Calculated properties

Ba2LaSbO6 (space group R-3) by DFT (r2SCAN) -> formation energy per atom -2.86 eV per atom
ZrCl3 (space group P6_322) by r2SCAN+rVV10 -> ρ_calc 3.32 g/cm^3, formation energy with respect to competing phases 108 meV/atom, E_coh 4.49 eV per atom, DOS at the Fermi level 0.36 per eV per atom; vs expt.: ZrCl3 (phase not stated): density = 3 g/cm³ (291 K)
C5H10N2S2 (space group C2/c) by r2SCAN+D4 -> ρ_calc 1.59 g/cm^3, formation energy with respect to competing phases 207 meV/atom
Sc2Ta6Be2C9 (space group R-3m) by DFT (r2SCAN) -> ρ_calc 10.64 g/cm^3, formation energy with respect to competing phases 39 meV/atom, DOS at the Fermi level 0.19 per eV per atom